Calculated properties

ordered RuPSe$_{0.5}$S$_{0.5}$ (space group P-1), P-1 order with 64% unlike pairs / DFT-HSE06 / ΔE relative to the P-1 ordered structure (36% unlike pairs): 2.760 meV/atom